Computed values

formula  space group  case  method  remark  total spin magnetic moment of the cell [μB]  maximum site-projected spin moment [μB]
α-MoCl3  C2/m  S substituting for Cl (site 1 of 2), 1 in 24  r2SCAN+rVV10  -  1  1.517
AlInO6Sc2  R3  Sn_{In}, 1 in 4  PBE  -  0.931  0.309
RbBr  P4/mmm  Se substituting for Br, under +1% of biaxial strain in the (001) plane, 12.5% Se  WC  -  1  0.798
InO3Sc  P63/mmc  neutral V_{Sc}, 30-atom cell  WC  -  3  0.481
TlBiS2  R-3m  P substituting for S, under +1.5% of biaxial strain in the (0001) plane, 12.5% P  HSE06  doubtful  0.250  0.054
CdO3Zn2  P63mc  As_{O} (next to 3 Cd and 1 Zn), 1 in 18  PBEsol  -  1  0.255
Au2O4Sr  I41/a  Sc_{Sr}, 1 in 4  PBEsol  doubtful  0.012  0.001
O5SbTa  C2/m  neutral V_{Ta}, 28-atom cell  LDA  doubtful: the moment doesn't fit the electron count, so bands are partly filled on this k-mesh  4.778  0.861